DFT results

hydroxylated α-cristobalite SiO2(101) with 4.9 single silanols per nm², reaction O-Hf(NEtMe)3* + H2O2 → O-Hf(NEtMe)2(OOH)* + HNEtMe (co-reactant's ligand exchange; following O-H* + Hf(NEtMe)4 → O-Hf(NEtMe)3* + HNEtMe; the grafted Hf is bonded to one O and one OH of the surface), cell cross-section 1.63 nm² parallel to the surface by RPBE//r2SCAN+rVV10 (remark: r2SCAN+rVV10 missed its lab check on barriers; a barrierless path may exist) => activation energy with respect to the adsorbed reactant 0.35 eV, transition-state energy relative to the separated reactants 0.02 eV, E_a,rev (from adsorbed products) 0.64 eV, maximum uphill energy along the full pathway through desorption, from any state to any later one 0.35 eV
Si(100)-(2×1), with one H on each dimer atom, reaction Si-H* + BCl3 → Si-Cl* + BHCl2, 1.18 nm² cell by HSE06-D3(BJ)//r2SCAN+rVV10 (remark: r2SCAN+rVV10 missed its lab check on barriers) => energy barrier with respect to the adsorbed state 0.54 eV, transition-state energy relative to the separated reactants 0.19 eV
otherwise hydrogen-covered silicon (001)-(2×1) surface, reaction SiH2Cl2(g) → SiH2Cl* + Cl* (dissociative adsorption; SiH2Cl goes to the Ge atom and Cl to the Si atom) at the two atoms of one dimer (bare Si and bare Ge), cell cross-section 2.36 nm² parallel to the surface by ωB97M-V//r2SCAN+rVV10 (remark: r2SCAN+rVV10 missed its lab check on barriers) => activation energy with respect to the adsorbed reactant 0.21 eV, transition-state energy relative to the separated reactants -0.36 eV, reverse barrier 1.86 eV, energetic span of the reaction path (largest rise from any state to a later one) 0.21 eV
otherwise H-terminated 4H-SiC(000-1) with bilayer steps, reaction F* + H* → HF(g) (recombinative desorption) at an atom of a step's edge and the lower terrace's nearest (Si-F and C-H), cell cross-section 2.62 nm² parallel to the surface by r2SCAN+rVV10 (remark: this method missed its lab check on barriers; a state with two lone dangling bonds may have a lower, spin-polarized form; the saddle may be that of another motion) => activation energy 4.78 eV, E_a,rev (from adsorbed products) 0.03 eV, maximum uphill energy along the full pathway through desorption, from any state to any later one 5.08 eV
OH-covered Cu2O(100) (5.6 bridging OH per nm²), a model for native Cu oxide, reaction C6H6N* + H2O → aniline + OH* at a full inhibitor layer of aniline (bound by aniline + OH* → C6H6N* + H2O; 4.2 per nm²), cell footprint 1.43 nm² by rev-vdW-DF2//r2SCAN+rVV10 (remark: r2SCAN+rVV10 missed its lab check on layers' densities and losses; a higher saddle may lie on the way; an unconfirmed saddle; the top comes before the co-reactant splits) => energy barrier with respect to the adsorbed state 1.27 eV, transition-state energy relative to the separated reactants 0.88 eV
hydroxyl-covered α-Al2O3(0001) surface bearing 15.3 bridging OH groups nm⁻², reaction O-H* + AlH3(NEtMe2) → O-AlH2(NEtMe2)* + H2 (first ligand exchange), cell cross-section 1.37 nm² parallel to the surface by r2SCAN+rVV10 (remark: this method missed its lab check on barriers) => activation energy with respect to the adsorbed reactant 0.66 eV, transition-state energy relative to the separated reactants -0.47 eV, E_a,rev (from adsorbed products) 0.93 eV
β-Si3N4(0001) with 6.0 × 10¹⁴ cm⁻² OH and 6.0 × 10¹⁴ cm⁻² NH, reaction O-H* + Ru(PhEt)(Et-chd) → O-Ru(PhEt)(Et-chd·H)* (Ru(PhEt)(Et-chd) = (1-ethyl-1,4-cyclohexadiene)(ethylbenzene)ruthenium), cell footprint 1.50 nm² by HSE06-D3(BJ)//r2SCAN+rVV10 (remark: r2SCAN+rVV10 missed its lab check on barriers; a lower path may exist; the slab has a lower form) => energy barrier with respect to the adsorbed state 1.11 eV, transition-state energy relative to the separated reactants 0.15 eV
a-HfO2 with a surface OH coverage of 6.7 per nm², reaction C4H10O3P* + H2 → BuPO3H2 + H* at a full inhibitor layer of butylphosphonic acid (bound by BuPO3H2 + OH* → PC4H10O3* + H2O; 3.3 per nm²), cell footprint 1.19 nm² by HSE06-D3(BJ)//r2SCAN+rVV10 (remark: r2SCAN+rVV10 missed its lab check on layers' densities and losses; one patch of a glass that a learned potential made) => energy barrier with respect to the adsorbed state 1.80 eV, transition-state energy relative to the separated reactants 1.77 eV, ΔE_r for non-interacting reactants going to non-interacting products 3.72 eV
bare TiN(100) surface, reaction [C5H7O2]* + RuO4 → [C5H7O2]O2RuO2* at a full inhibitor layer of acetylacetone (enol) (bound by Hacac → C5H7O2* + ½ H2; 3.4 per nm²), cell footprint 1.78 nm² by optB88-vdW//r2SCAN+rVV10 (remark: not checked against measurements; its electronic state is in doubt; the adsorbed precursor is ionized, so this holds only at about one per cell) => energy barrier with respect to the adsorbed state 1.24 eV
clean (0001) surface of ruthenium, reaction AlCl3 → AlCl2* + Cl*, cell footprint 1.01 nm² by rev-vdW-DF2//r2SCAN+rVV10 (remark: r2SCAN+rVV10 missed its lab check on barriers) => energy barrier with respect to the adsorbed state 0.03 eV, transition-state energy relative to the separated reactants -2.26 eV
otherwise H-terminated Ge(001)-(2×1) with one Sb atom as the dimer partner of the first atom, reaction Cl* + H* → HCl(g) (recombinative desorption) at neighbouring atoms of two dimers in one row (Ge-Cl and Ge-H), Sb with no H attached, in-plane cell area 2.56 nm2 by RPBE//r2SCAN+rVV10 (remark: r2SCAN+rVV10 missed its lab check on barriers; no saddle was found) => activation energy 1.60 eV
Cu(100), with half a layer of Cl in fourfold hollows (c(2×2)), reaction Cl* + BuSH → SBu* + HCl (BuSH = butanethiol), 1.01 nm² cell by r2SCAN+rVV10 (remark: this method missed its lab check on barriers) => energy barrier with respect to the adsorbed state 1.27 eV, transition-state energy relative to the separated reactants 0.85 eV
bare Ge(111), with adatoms and rest atoms (2×2), etch step NF3(g) → F (on 1 Ge) + NF2 (near the surface, with no covalent bond to it) (NF3 breaking its N-F bond), simulation cell with a 1.66 nm² cross-section parallel to the surface by HSE06-D3(BJ)//r2SCAN+rVV10 (remark: not checked against measurements; the path was followed in a higher electronic state) => reaction barrier with respect to the adsorbed reactant 0.66 eV, transition-state energy relative to the separated reactants 0.50 eV, reverse barrier 2.43 eV, effective barrier, defined as the largest rise from any state to a later state 0.66 eV
amorphous RuO2 film on Ru(0001) bearing 3.8 OH/nm² (model of the native oxide on Ru), reaction O-H* + RuO4 → O-RuO3(OH)*, cell footprint 1.57 nm² by rev-vdW-DF2//r2SCAN+rVV10 (remark: r2SCAN+rVV10 missed its lab check on barriers; a structure isn't fully relaxed; includes a rearrangement of the surface; its electronic state is in doubt; one patch of a glass that a learned potential made) => energy barrier with respect to the adsorbed state 0.68 eV
hydroxyl-terminated monoclinic-phase ZrO2(001) carrying 7.5 bridging OH groups per nm², etch step *Zr + *OH + HF(g) → *Zr-F + H2O(g) (HF turning OH into H2O), simulation cell with a 1.07 nm² cross-section parallel to the surface by rev-vdW-DF2//r2SCAN+rVV10 (remark: not checked against measurements) => reaction barrier with respect to the adsorbed reactant 0.05 eV, transition-state energy relative to the separated reactants -0.44 eV, reverse activation barrier relative to the adsorbed products 0.34 eV
hydroxylated bixbyite In2O3(111), with 3.4 bridging OH per nm², reaction O-H* + MoO2Cl2 → O-MoO2Cl* + HCl (first ligand exchange), 1.78 nm² cell by RPBE//r2SCAN+rVV10 (remark: r2SCAN+rVV10 missed its lab check on barriers; a more strongly bound state lies off this path) => activation energy with respect to the adsorbed reactant 0.73 eV, maximum uphill energy along the full pathway through desorption, from any state to any later one 0.73 eV
bare Mo(110), reaction hexyne → C6H9* + H* (by C-H scission; hexyne = 3-hexyne), 1.12 nm² cell by optB88-vdW//r2SCAN+rVV10 (remark: r2SCAN+rVV10 missed its lab check on barriers) => energy barrier with respect to the adsorbed state 0.54 eV, transition-state energy relative to the separated reactants -3.46 eV